Simulation summary

Calculations on CsNaLiSb (space group P21/m) with r2SCAN+rVV10 shifted to the HSE06 gap yield a refractive index at long wavelengths of 2.54, an electronic permittivity of 6.44, a refractive index at 589 nm of 3.18, a birefringence at long wavelengths of 0.082, a birefringence at 589 nm of 0.366 and an onset of direct absorption at 1 per μm of 1.60 eV.

Calculations on C₁₂H₁₂F₄O₈Zn (space group P-1) with r2SCAN+rVV10 yield a gap slope with pressure of -101 meV/GPa, a calculated gap slope with log volume of 1.52 eV, a calculated least direct gap slope with log volume of 1.46 eV and a hydrostatic bulk modulus of 15.0 GPa.

With r2SCAN meta-GGA, we obtain for Pt₄Cu₃Sb (space group I4/mmm) a formation energy of -0.23 eV per atom.

With r2SCAN meta-GGA, we obtain for TaNb₁₄Au (space group P4/mmm) an electrons per atom (filled shells, Ta 5d) of 3.9, a band centre from the Fermi level (filled shells, Ta 5d) of -1.75 eV, an electrons per atom (filled shells, Nb 4d) of 4.2, a band centre from the Fermi level (filled shells, Nb 4d) of -1.72 eV, an electrons per atom (filled shells, Au 5d) of 9.4 and a band centre from the Fermi level (filled shells, Au 5d) of -5.58 eV.

With r2SCAN meta-GGA, we obtain for Ti₈NiRh₃ (space group P4/mmm) a resistivity times mean free path along worst axis of 37.5 ×10⁻¹⁶ Ω m².

With r2SCAN+U, we obtain for NiFe(BO₃)₂ (space group R-3) a wavelength (dip in reflectance) of 580 nm and a reflectance (dip in reflectance) of 9 %.

With r2SCAN meta-GGA, we obtain for VMnFe₂ (space group P4/mmm) a wavelength (dip in reflectance) of 670 nm and a reflectance (dip in reflectance) of 55 %.

Calculations on CrMn2FeN (space group P4/mmm) with r2SCAN meta-GGA yield a wavelength (dip in reflectance) of 670 nm and a reflectance (dip in reflectance) of 45 %.

Calculations on HfFe₄Si₂ (space group Pnnm) with r2SCAN meta-GGA (remark: metallic, and in good metals electrons carry most of the heat) yield a bulk over shear modulus of 1.99, a longitudinal sound speed of 5.74 km/s, a transverse sound speed of 3.15 km/s, a mean sound speed of 3.51 km/s, a Debye temperature of 444 K and a minimum lattice thermal conductivity of 1.2 W/(m K).

With r2SCAN+rVV10, we obtain for MnBr₂F₈ (space group P-1) a calculated least direct gap of 1.92 eV.

With r2SCAN meta-GGA, we obtain for Ba₂Pt₄AuAs₃ (space group P-4m2) a states at the Fermi level of 0.43 per eV per atom.

Calculations on CaPdIn (space group P-62m) with r2SCAN meta-GGA yield a unscreened plasma energy of free electrons of 4.54 eV, a least unscreened plasma energy over polarisations of 4.48 eV, a lowest plasmon of 10.75 eV, a plasmonic quality −ε1/ε2 at 633 nm of 1.1, a sunlight absorbed by an opaque piece of 33 % and a daylight through a 10 nm film of 43 %.

With HSE06 hybrid DFT, we obtain for Ni₄As₃Se₅ (space group R3) a sizes of the largest moments within atomic spheres (Ni) of 1.20 μB and a sizes of the largest moments within atomic spheres (As) of 0.13 μB.

With r2SCAN meta-GGA, we obtain for Ba₂AgAl₃ (space group Cm) a states at the Fermi level of 0.59 per eV per atom.

With r2SCAN+U, we obtain for Th₃PuO₈ (space group R-3m) a site moments (Pu) of 3.67 μB.

Calculations on YNi₃Al₉ (space group R32) with r2SCAN meta-GGA yield a volume of 15.9 Å³ per atom.